First-principles data

1. Hf4Ir7Si6 (Im-3m): r2SCAN imaginary dielectric function ε2 (interband only) at 0.5 eV 0.15, imaginary dielectric function ε2 (interband only) at 0.75 eV 0.22, imaginary dielectric function ε2 (interband only) at 1 eV 0.90, imaginary dielectric function ε2 (interband only) at 1.25 eV 2.8, imaginary dielectric function ε2 (interband only) at 1.5 eV 11, imaginary dielectric function ε2 (interband only) at 2 eV 13